First-principles data

According to r²SCAN, LaPRh2 in Cmcm has an unscreened intraband plasma energy of 3.25 eV, a minimum unscreened plasma energy over polarizations of 2.75 eV, an energy of the lowest plasmon mode of 14.06 eV, a solar absorptance at zero transmittance of 48 %, a T_vis of a 10 nm film of 27 % and a hyperbolic window width of 0.00 eV.
At the r²SCAN+U level, CoMnFeO4 in P4122 shows an absolute value of the nuclear quadrupole coupling constant of manganese of 33.9 MHz, a highest zero-field quadrupole resonance frequency of the Mn nuclei of 9.96 MHz, a Fe-site Vzz of 4.81 ×10²¹ V/m² and a η of the EFG at Fe of 0.73.
According to r²SCAN, Cu2Ga4Hf3 in Cm has an E_form of -0.46 eV per atom.
At the r²SCAN level, Fe6Al5 in C2/m shows a number of 3d electrons per iron atom in filled states of 6.8, an iron 3d band centre (filled states only, Fermi level at zero) of -2.68 eV, a number of 3p electrons per aluminum atom in filled states of 2.4 and an aluminum 3p band centre (filled states only, Fermi level at zero) of -3.83 eV.